Computed values

Ir(cyclo[CH₂CH₂CHCHCH₂CHCHCH])(EtCp)(a) → Ir(EtCp)(a) + cyclo[CH₂CH₂CHCHCH₂CHCHCH](a) on the Ir(100) facet / harmonic transition-state theory on r2SCAN+rVV10//rev-vdW-DF2 (remark: the same calculation in rev-vdW-DF2 missed its lab check on barriers; DFT didn't follow the whole path) / log10 of the backward rate constant in s⁻¹ (300 °C, per site at unit coverages): -9.6
SiH₄(ads) → SiH₃(ads) + H(ads) on Mo(321) at a F precoverage of 10.8 nm⁻², simulation cell of 1.11 nm² in the surface plane / harmonic transition-state theory on r2SCAN+rVV10//rev-vdW-DF2 (remark: the same calculation in rev-vdW-DF2 missed its lab check on clean surfaces' barriers; the layer rearranges into a higher form than its reference, and a lower one may exist; the saddle has no imaginary mode on a rigid slab) / log10 of the backward rate constant in s⁻¹ (300 °C, per site at unit coverages): 7.9
SiH₄(ads) → SiH₃(ads) + H(ads) on Rh(211) at a Cl precoverage of 5.6 nm⁻², simulation cell of 1.07 nm² in the surface plane / harmonic transition-state theory on RPBE//rev-vdW-DF2 (remark: an adsorbed state may be short-lived; no saddle, as the path falls straight to the products) / log10 of the backward rate constant in s⁻¹ (300 °C, per site at unit coverages): -3.2